Lu2C3N6 (space group C2/m, No. 12) was studied in hybrid DFT (HSE06), where its computed VBM–CBM gap equals 3.58 eV.